DFT results

RbBaSrO₆I [R3, no. 146] by rMS-RPBEl => calculated energy gap 3.0 eV
TiRh₂Al [Fm3̄m, no. 225] by HSE06 hybrid DFT => calculated energy gap 0.0 eV
LiNa₂BN₂ [I4/mmm, no. 139] by DFT (PBEsol) => calculated energy gap 1.2 eV
Sn3GeO8 [P-4m2] by DD-r2SCANH => calculated energy gap 4.1 eV
zinc-blende ZnTe by mBJ => calculated energy gap 2.5 eV; vs observed: band gap 2.26 eV (298 K)
Sr2EuAl [P4mm] by HSE06 hybrid DFT => calculated energy gap 0.0 eV
ScIn₂N₃ [P3̄m1, no. 164], -2.25% biaxial (0001) strain at constant perpendicular cell length by HSE06 hybrid DFT => calculated energy gap 2.5 eV
Sc₄As₃S [Cmmm, no. 65], -1% biaxial strain parallel to (001) by HISS => calculated energy gap 0.0 eV